Computed values

With r²SCAN, we obtain for an In atom (bonded to 6 O; 3.91 Å from the defect) at an O vacancy (charge +2; the missing O was bonded to 1 In and 2 Ga; nearest metals Ga at 2.1 Å, Ga at 2.2 Å, In at 2.8 Å, In at 3.4 Å and In at 3.5 Å) in amorphous indium gallium zinc oxide with an atomic ratio of In:Ga:Zn = 3:1:1 (remark: not checked against measurements; a learned potential made the glass; without the cell's charged background, about 0.2 eV higher per unit of positive charge; with the core hole its sign may differ) an In 1s binding energy shift without final-state effects, relative to the In average in the defect-free film of -0.04 eV and an initial-state ΔBE(In 1s) vs. the same atom without the defect of 0.16 eV.
Calculations on an N atom (in NH2; bonded to 2 H, and to 2 Cu of the surface; one of 2 alike) of the adsorbed product of the step N2H4 → NH2* + NH2* (N2H4 dissociates at its N-N bond) on clean Cu(111) (surface coverage 1.14 nm⁻²) with PBEsol ΔSCF on r2SCAN+rVV10 geometries (remark: not checked against measurements; the product may have lower forms) yield a N 1s binding energy shift with respect to N bound to 2 H and another N in gaseous N<sub>2</sub>H<sub>4</sub> (adsorbate-free surface's work function added) of -3.39 eV.